Simulation summary

tetragonal PbSn (space group P4/mmm) by PBEsol → cell volume per atom 30.2 Å^3/atom